Simulation summary

compound	space group	method	result
CaSeO3	P21/c	r²SCAN+rVV10	E_form -2.04 eV per atom
Li3Mg5GeSb3	R3m	r²SCAN + SOC	SOC-induced valence-band spin splitting 0.00 meV; energy separation of the spin-split conduction bands 0.00 meV
trigonal Ba2(BO3)Cl	P-3m1, #164	r2SCAN meta-GGA	number of 5p electrons per barium atom in filled states 5.9; barycentre of the filled part of the Ba 5p band referenced to the valence band edge E_v -11.15 eV; number of 2p electrons per boron atom in filled states 1.1; barycentre of the filled part of the B 2p band referenced to the valence band edge E_v -3.91 eV; number of 2p electrons per oxygen atom in filled states 5.2; barycentre of the filled part of the O 2p band referenced to the valence band edge E_v -2.29 eV
orthorhombic YbNi5Si3	Pnma, #62	r2SCAN meta-GGA	Yb 5d partial density of states at the Fermi level per eV per Yb atom 0.45; Yb 4f partial density of states at the Fermi level per eV per Yb atom 3.19; Ni 3d partial density of states at the Fermi level per eV per Ni atom 0.45; Si 3p partial density of states at the Fermi level per eV per Si atom 0.31
orthorhombic LaYPd4	Cmcm, #63	r2SCAN meta-GGA	11 component of the elastic stiffness tensor in Voigt notation 152 GPa; 12 component of the elastic stiffness tensor in Voigt notation 79.3 GPa; 13 component of the elastic stiffness tensor in Voigt notation 76.8 GPa; 22 component of the elastic stiffness tensor in Voigt notation 162 GPa; 23 component of the elastic stiffness tensor in Voigt notation 79.9 GPa; 33 component of the elastic stiffness tensor in Voigt notation 154 GPa
monoclinic Pt3P2	C2/c, #15	r2SCAN meta-GGA	E_form -0.45 eV per atom
monoclinic MgBe2Br6	C2/c, #15	r²SCAN+rVV10	m_e* (11° from a*) 0.34 m_e; electron m* (∥ b) 0.36 m_e; electron m* at 11° relative to the c axis 0.50 m_e
rhombohedral CaCu5	R32, #155	r2SCAN meta-GGA	Ca 3d partial density of states at the Fermi level per eV per Ca atom 0.44; Cu 3d partial density of states at the Fermi level per eV per Cu atom 0.069
AgAu12Zn3	P4/mmm	r2SCAN meta-GGA	real part of the relative permittivity at 633 nm -13; Im(ε) at 633 nm 4.5
orthorhombic Sr3Ag2Ge3	Cmcm, #63	r2SCAN meta-GGA	average Bader charge of Sr 1.38 e; average Bader charge of Ag -0.60 e; average Bader charge of Ge -0.98 e
monoclinic Na3PaF7	Cm, #8	r2SCAN meta-GGA	number of 6d electrons per protactinium atom in filled states 1.2; barycentre of the filled part of the Pa 6d band referenced to the valence band edge E_v -7.43 eV; number of 5f electrons per protactinium atom in filled states 1.7; barycentre of the filled part of the Pa 5f band referenced to the valence band edge E_v -2.68 eV; number of 2p electrons per fluorine atom in filled states 5.6; barycentre of the filled part of the F 2p band referenced to the valence band edge E_v -6.50 eV
RuIrPd	P3m1	r2SCAN meta-GGA	density of electronic states at ε_F 1.04 per eV per atom
orthorhombic SrLaAgSi3	Fmmm, #69	r2SCAN meta-GGA	nearest-neighbour Si–Si distance 2.38 Å; shortest Ag–Si distance 2.47 Å; shortest Sr–Si distance 3.28 Å; shortest La–Si distance 3.32 Å
tetragonal BaAu2Bi2	I4/mmm, #139	r²SCAN+rVV10	optical reflectivity R at 450 nm 42 %; optical reflectivity R at 550 nm 43 %; optical reflectivity R at 633 nm 54 %; optical reflectivity R at 650 nm 56 %
triclinic Cs2RbV3F12	P-1, #2	r²SCAN+U	shear modulus G 20.0 GPa; elastic modulus (E) 50.0 GPa; Poisson ratio 0.25; theoretical density 3.94 g/cm³; hydrostatic bulk modulus 30.6 GPa; universal anisotropy index A^U 0.88
BaGa2GeS6	P1	r2SCAN meta-GGA	11 component of the elastic stiffness tensor in Voigt notation 72.5 GPa; 12 component of the elastic stiffness tensor in Voigt notation 20.4 GPa; 13 component of the elastic stiffness tensor in Voigt notation 12.3 GPa; 22 component of the elastic stiffness tensor in Voigt notation 69.2 GPa; 23 component of the elastic stiffness tensor in Voigt notation 21.3 GPa; 33 component of the elastic stiffness tensor in Voigt notation 72.4 GPa